{"formula": "Nb2InC", "sg": "R-3m", "xc": "PBEsol+DMFT", "highest long-lived on-site d-electron moment in the paramagnetic (PM) phase [Bohr magnetons]": 0.091, "largest instantaneous d-electron local moment [Bohr magnetons]": 1.702, "quasiparticle mass enhancement": 1.080}
{"formula": "manganese silicide MnSi2", "sg": "P6_422", "xc": "PBEsol+DMFT", "highest long-lived on-site d-electron moment in the paramagnetic (PM) phase [Bohr magnetons]": 0.648, "largest instantaneous d-electron local moment [Bohr magnetons]": 1.921, "quasiparticle mass enhancement": 1.780}
{"formula": "calcium iron hafnium oxide CaFe2HfO6", "sg": "R3", "xc": "PBEsol+DMFT", "remark": "not the ground state", "highest long-lived on-site d-electron moment in the paramagnetic (PM) phase [Bohr magnetons]": 4.704, "largest instantaneous d-electron local moment [Bohr magnetons]": 4.731}
{"formula": "Cu2Ti4SbP5", "sg": "Fmm2", "xc": "PBEsol+DMFT", "highest long-lived on-site d-electron moment in the paramagnetic (PM) phase [Bohr magnetons]": 0.134, "largest instantaneous d-electron local moment [Bohr magnetons]": 1.616, "quasiparticle mass enhancement": 1.131}